First-principles data

## HgCs4P2 (space group No. 166), (11-20) surface, thickness t = 6.1 Å
HSE06 results
ionization energy: 1.8 eV

## AlGa4N2P3, slab model of the (11-20) surface, about 7 Å thick, orientation given in the ordered crystal's axes, with antimony in place of the outermost phosphorus
HSE06 results
ionization energy: 5.5 eV

## ZrHf4Se10 (space group No. 12), 2D form, layer count 2
r2SCAN+D3(BJ)-ATM results
ionization energy: 5.9 eV

## powellite (calcium molybdate), (101) surface, thickness t = 14.2 Å
HSE06 results
ionization energy: 7.3 eV